formula; theory; remark; result
Bi (0001)/In₂O₃ (110) (bixbyite type) stack; r2SCAN+rVV10; this method failed a lab check: a work of adhesion's change between two substrates; "work of separation 0.63 J/m²; work of adhesion (at most twice the metal's surface energy) 0.62 J/m²; contact angle 0 degrees"
Mo (110) (Im3̄m)/Fe₃Al₂Si₄ (001) (Cmcm); r2SCAN+rVV10; -; "work of separation 4.52 J/m²; shortest distance across 2.40 Å; contact potential 0.18 eV"
TaN (101̄0) (P6̄2m)/Cu₂CdSnS₄ (103) (I4̄2m); r2SCAN+rVV10; this method failed a lab check: work of separation; work of separation 2.62 J/m²
Tl (0001)/Si₃N₄ (101̄0) (β-silicon nitride type) stack; r2SCAN+rVV10; this method failed its lab check; "work of separation 1.26 J/m²; work of adhesion (at most twice the metal's surface energy) 0.94 J/m²; contact angle 0 degrees"
Sb (0001)/B-terminated aluminium diboride-type ZrB₂ (0001) stack; r2SCAN+rVV10; -; "work of separation 1.60 J/m²; contact angle 0 degrees; spacing 2.14 Å"
ZrO₂ (110) (Fm3̄m)/MgTi₂O₅ (001) (Cmcm); r2SCAN+rVV10; -; "work of separation 2.35 J/m²; shortest distance across 2.00 Å; interface dipole 0.42 eV"
Y (0001)/lithium niobate-type LiNbO₃ (112̄0) stack; r2SCAN+rVV10; "the interface didn't stay intact; this method failed its lab check"; "work of separation 2.45 J/m²; work of adhesion (at most twice the metal's surface energy) 2.42 J/m²; contact angle 0 degrees"
Pt(111) on KTaO3(110) (cubic perovskite structure); r2SCAN+rVV10; this method failed a lab check: a work of adhesion's change between two substrates; "work of separation 0.94 J/m²; work of adhesion (at most twice the metal's surface energy) 0.94 J/m²; contact angle 123 degrees"
TiC (100) (Fm3̄m)/Nb₄AlC₃ (0001) (P6₃/mmc); r2SCAN+rVV10; -; "work of separation 3.97 J/m²; shortest distance across 2.23 Å; contact potential 0.07 eV"
Sb (0001)/ZrO₂ (001) (baddeleyite type) stack; r2SCAN+rVV10; this method failed a lab check: a work of adhesion's change between two substrates; "work of separation 0.45 J/m²; work of adhesion (at most twice the metal's surface energy) 0.45 J/m²"
P63/mmc Tl(10-10) on P4/mmm TiAl(110); r2SCAN+rVV10; -; "work of separation 1.55 J/m²; shortest distance across 2.92 Å; contact potential -0.61 eV"
CaAg (001) (Cmcm)/Co₂FeGa (110) (Fm3̄m); r2SCAN+rVV10; -; "work of separation 2.20 J/m²; shortest distance across 2.69 Å; contact potential -1.55 eV"